Cs3NaMo2O8 (space group P-3m1); LC-ωPBE; arithmetic mean of the Voigt and Reuss shear moduli 10.23 GPa; VRH Young's modulus 26.78 GPa; elastic constant C11 39.94 GPa; elastic constant C12 20.77 GPa; elastic constant C13 6.66 GPa; elastic constant C33 62.34 GPa
V4NbTi (space group F-43m); MACE-MPA-0 (machine-learned potential); arithmetic mean of the Voigt and Reuss shear moduli 60.24 GPa; VRH Young's modulus 159.6 GPa; elastic constant C11 227.4 GPa; elastic constant C12 114.1 GPa; elastic constant C44 62.74 GPa; Poisson's ratio ν_H in the Hill approximation 0.325
MoTa2Ti (space group F-43m); PET-OMat-S (machine-learned potential); arithmetic mean of the Voigt and Reuss shear moduli 18.08 GPa; VRH Young's modulus 52.42 GPa; elastic constant C11 202.9 GPa; elastic constant C12 157.1 GPa; elastic constant C44 15.43 GPa; Poisson's ratio ν_H in the Hill approximation 0.449
AgCu2Ru3 (space group P3m1); MACE-MPA-0 (machine-learned potential); arithmetic mean of the Voigt and Reuss shear moduli 76.53 GPa; VRH Young's modulus 200.8 GPa; elastic constant C11 337.4 GPa; elastic constant C12 136.0 GPa; elastic constant C13 99.47 GPa; elastic constant C33 274.0 GPa
Ga2ZnSeS3 (space group Cm); PET-OMat-S+D3(BJ) (machine-learned potential); arithmetic mean of the Voigt and Reuss shear moduli 30.56 GPa; VRH Young's modulus 76.09 GPa; Γ-point frequency of the computational cell's topmost phonon branch 348.5 1/cm; mixing enthalpy with respect to I-42m ZnGa2Se4 and I-42m ZnGa2S4 4.068 meV/atom; Poisson's ratio ν_H in the Hill approximation 0.245; polycrystalline P-wave velocity 4.612 km/s
ordered HgS0.25Te0.75 (space group R3m); PET-OMAD-S (machine-learned potential); arithmetic mean of the Voigt and Reuss shear moduli 11.42 GPa; VRH Young's modulus 31.45 GPa; elastic constant C11 61.48 GPa; elastic constant C12 32.60 GPa; elastic constant C13 30.99 GPa; elastic constant C33 70.98 GPa
Zn2NbSi (space group P4/mmm); SevenNet-l3i5 (machine-learned potential) (remark: doubtful: it relaxed to a cell whose proportions differ from the given one's by over 8%); arithmetic mean of the Voigt and Reuss shear moduli 47.05 GPa; VRH Young's modulus 127.3 GPa; elastic constant C11 207.9 GPa; elastic constant C12 150.8 GPa; elastic constant C13 106.0 GPa; elastic constant C33 179.8 GPa
SnSi2Ge4C (space group Pm); PET-MAD-S 1.6 (machine-learned potential); arithmetic mean of the Voigt and Reuss shear moduli 48.57 GPa; VRH Young's modulus 120.8 GPa; Γ-point frequency of the computational cell's topmost phonon branch 620.2 1/cm; mixing enthalpy with respect to Pm SnSi6C and Pm SnGe6C 28.42 meV/atom; Poisson's ratio ν_H in the Hill approximation 0.244; Vickers hardness predicted by an empirical model 7.334 GPa